DFT results

interstitial H at the Σ9 (221)[1-10] symmetric tilt grain boundary in diamond-cubic Si, charge 0, one solute atom per 1.33 nm² by r2SCAN (remark: not checked against measurements) => segregation energy from an interstitial site in bulk Si (negative if bound) (most stable site) -0.23 eV